Simulation summary

We ran vdW-DF on Hf3S2Se2Te2 in P3m1, No. 156 and found that its average DOS within approximately ±0.2 eV of the Fermi level is 0.159 states/eV per atom.

When Co3Al2 in R-3m, No. 166 is calculated with MS0, the average DOS within approximately ±0.2 eV of the Fermi level is 0.208 states/eV per atom, the spin polarisation near the Fermi level is 71.14 % and the largest local magnetic moment (spin contribution) is 1.089 μ_B.

When HfPd in P4/nmm, No. 129 (ε_biax = +3% in the (110) plane) is calculated with GGA-PBEsol, the average DOS within approximately ±0.2 eV of the Fermi level is 0.911 states/eV per atom, the average Fermi velocity is 2.437 10⁵ m/s, the elastic strain energy is 26.09 meV atom⁻¹ and the ⟨σ∥⟩ (tension positive) is 7.669 GPa.

We ran GGA-PBEsol on CoPt3Cu4 in C2/m and found that its average DOS within approximately ±0.2 eV of the Fermi level is 0.746 states/eV per atom, its spin polarisation near the Fermi level is -51.43 % and its largest local magnetic moment (spin contribution) is 1.683 μ_B.

When Ta2VWN4 in P3m1, No. 156 ((0001)-plane biaxial strain: -3.6%, cell clamped out of plane) is calculated with WC, the average DOS within approximately ±0.2 eV of the Fermi level is 0.226 states/eV per atom.

We ran rev-vdW-DF2 on MoCo4Al5 in P4/mmm, No. 123 and found that its average DOS within approximately ±0.2 eV of the Fermi level is 0.652 states/eV per atom.

We ran HSE on CoGe2 in P4_2/mnm, No. 136 and found that its average DOS within approximately ±0.2 eV of the Fermi level is 0.283 states/eV per atom.

We ran r²SCAN on Zr3Au2In in P4/mmm (+1% uniaxial strain along [001]) and found that its average DOS within approximately ±0.2 eV of the Fermi level is 0.855 states/eV per atom and its axial stress under uniaxial loading (tensile positive) is 0.824 GPa.

When Cr2TaMoC4 in Pmm2, No. 25 is calculated with N12, the average DOS within approximately ±0.2 eV of the Fermi level is 0.502 states/eV per atom.

We ran WC on Hf2InN in R-3m (-1% uniaxial strain along [11-20]) and found that its average DOS within approximately ±0.2 eV of the Fermi level is 0.344 states/eV per atom.

When Hf3SiO in Cmcm, No. 63 is calculated with rVV10, the average DOS within approximately ±0.2 eV of the Fermi level is 0.290 states/eV per atom.

We ran GGA-PBEsol on Ti2BN in Cmcm, No. 63 ([010] axis strained uniaxially by +1.5%) and found that its average DOS within approximately ±0.2 eV of the Fermi level is 0.370 states/eV per atom, its elastic strain energy is 2.168 meV atom⁻¹ and its axial stress under uniaxial loading (tensile positive) is 4.768 GPa.

We ran MN12-L on LaPtGaN in P4/nmm, No. 129 ([100] axis strained uniaxially by -1.2%) and found that its average DOS within approximately ±0.2 eV of the Fermi level is 0.289 states/eV per atom.

When ZrMoCN in R3m, No. 160 (under 12 GPa) is calculated with GGA-PBEsol, the average DOS within approximately ±0.2 eV of the Fermi level is 0.345 states/eV per atom and the average Fermi velocity is 5.352 10⁵ m/s.

When MoNi2Zn in P4/mmm, No. 123 is calculated with HSE, the average DOS within approximately ±0.2 eV of the Fermi level is 0.428 states/eV per atom and the average Fermi velocity is 6.492 10⁵ m/s.

When HgI in F-43m, No. 216 (under 0.5 GPa) is calculated with HSE06+D3(BJ), the average DOS within approximately ±0.2 eV of the Fermi level is 0.641 states/eV per atom and the average Fermi velocity is 4.755 10⁵ m/s.

When MgCd2Hg2Se5 in C2/m, No. 12 is calculated with OFR2, the average DOS within approximately ±0.2 eV of the Fermi level is 0.339 states/eV per atom.

We ran OFR2 on NiAgAl3 in Cm, No. 8 and found that its average DOS within approximately ±0.2 eV of the Fermi level is 0.294 states/eV per atom.

When Nb4MoIr3 in I4/mmm, No. 139 is calculated with r²SCAN, the average DOS within approximately ±0.2 eV of the Fermi level is 0.983 states/eV per atom.

When NbPtIn in P-62m, No. 189 is calculated with DFT-LDA, the average DOS within approximately ±0.2 eV of the Fermi level is 0.791 states/eV per atom.

When Lu3PBi2 in P-3m1, No. 164 (cell parameters taken from Y3PBi2) is calculated with r²SCAN, the average DOS within approximately ±0.2 eV of the Fermi level is 0.170 states/eV per atom.

We ran WC on SrAg6Sn2 in P4/mmm, No. 123 and found that its average DOS within approximately ±0.2 eV of the Fermi level is 0.299 states/eV per atom.

We ran GGA-PBEsol on Co2PtNiSi2 in P-4m2, No. 115 and found that its average DOS within approximately ±0.2 eV of the Fermi level is 0.599 states/eV per atom, its Voigt–Reuss–Hill shear modulus is 78.26 GPa, its modulus of elasticity (Hill average) is 208.7 GPa, its elastic stiffness c11 is 309.1 GPa, its elastic stiffness c12 is 177.9 GPa and its elastic stiffness c13 is 138.2 GPa.

When Ti4C2AsSe in P-6m2 is calculated with r²SCAN, the average DOS within approximately ±0.2 eV of the Fermi level is 0.412 states/eV per atom.

When CaNi2As2 in P4/nmm, No. 129 is calculated with BLYP (remark: doubtful: the k-mesh, or the interpolation on it, may be too coarse), the average DOS within approximately ±0.2 eV of the Fermi level is 0.613 states/eV per atom.

When CrFe5Al2 in I4/mmm, No. 139 ([001] axis strained uniaxially by +2.4%) is calculated with DFT-LDA, the average DOS within approximately ±0.2 eV of the Fermi level is 0.999 states/eV per atom, the spin polarisation near the Fermi level is 22.80 %, the largest local magnetic moment (spin contribution) is 1.880 μ_B, the magnetocrystalline anisotropy energy (MAE, easy axis positive) is -0.005 meV atom⁻¹, the E_MCA/V (easy axis positive) is -0.071 MJ/m³ and the orbital contribution to the magnetic moment of the most magnetic element is 0.017 μ_B.

We ran r²SCAN on Pt5TiGe3 in Amm2, No. 38 (cell parameters taken from Pt5NiGe3) and found that its average DOS within approximately ±0.2 eV of the Fermi level is 0.534 states/eV per atom.

When ScPb in Pnma, No. 62 is calculated with vdW-DF-cx, the average DOS within approximately ±0.2 eV of the Fermi level is 0.672 states/eV per atom.

When Ta3W2 in I4/mmm is calculated with r2SCAN+SOC, the average DOS within approximately ±0.2 eV of the Fermi level is 0.867 states/eV per atom.

We ran r²SCAN on Ru6CoNi3 in P4mm, No. 99 and found that its average DOS within approximately ±0.2 eV of the Fermi level is 1.192 states/eV per atom, its spin polarisation near the Fermi level is -8.42 % and its largest local magnetic moment (spin contribution) is 1.460 μ_B.

We ran GGA-PBEsol on Pt7Sb in Fm-3m, No. 225 and found that its average DOS within approximately ±0.2 eV of the Fermi level is 1.099 states/eV per atom.

We ran HSE on Zr2IrRh3 in R-3m, No. 166 and found that its average DOS within approximately ±0.2 eV of the Fermi level is 0.772 states/eV per atom.